LiBiO2(OH)2 (P21/c) was studied in r2SCAN+rVV10, where its density equals 6.30 g/cm³, its energy above competing phases equals -4 meV/atom and its cohesive energy equals 3.82 eV/atom.
Within r²SCAN, the lanthanum manganese nitride La3Mn2N5 (Immm) is found to have a shear modulus of 87 GPa and a Young's modulus of 219 GPa.
the titanium iridium oxide TiIrO4 (P-3m1) was studied in r²SCAN, where its volume equals 13.8 Å³/atom.
Within r2SCAN+U, Ni3Sb2O8 (Cm) is found to have a calculated least direct gap of 0.69 eV.